Simulation summary

[G0W0 with spin-orbit coupling] tetragonal GaZn2NaSe4 in No. 121: calculated band gap Eg = 2.7 eV
[r2SCANh] rhombohedral W2Ba3O9 in No. 167: static k value = 17
[r2SCAN meta-GGA] orthorhombic Zn3Fe13 in No. 38: ΔEf = 0.0 eV per atom
[r2SCAN+rVV10] monoclinic Sn2Be2AsP3(110) slab in No. 5: surface energy σ = 1.2 J/m²
[r2SCAN meta-GGA] GaN: density = 6.09 g/cm3, energy above the convex hull of competing phases = -625 meV per atom, atomization energy per atom = 4.44 eV per atom [observed: density = 6.1 g/cm³ (wurtzite, 300 K), cohesive energy = 4.48 eV per atom (wurtzite)]
[r2SCAN+U] monoclinic BaV2O10P2 in No. 14: calculated band gap Eg = 2.2 eV
[r2SCAN meta-GGA] orthorhombic IrRhB(110) slab in No. 62: E_vac − EF = 5.1 eV
[DD-RSH-CAM with spin-orbit coupling] tetragonal MoAl2O6 in No. 136: calculated difference between the lowest direct and fundamental band gaps (E_dir − Eg) in DD-RSH-CAM = 0.00 eV
[r2SCAN meta-GGA] orthorhombic ordered ScSe0.75S0.25 in No. 65: spectral width of the transparent region above the lowest plasmon frequency = 0.00 eV, hyperbolic bandwidth = 0.00 eV, metric chroma (C*) = 52, L* = 75, colour coordinate a* = -4, b* value = 52
[r2SCAN meta-GGA] NiWO4 in P2/c: G-modulus = 75 GPa, Young modulus = 196 GPa
[r2SCAN+rVV10] orthorhombic In3PTe3(110) slab in No. 31: surface energy σ = 0.5 J/m²
[r2SCAN meta-GGA] Ba3Lu4O9 in R3, (10-17) surface: surface energy σ = 1.1 J/m²